r2SCAN predicts that CaTi2SnO6 (Pmc21) has a volume of 11.9 Å³ per atom.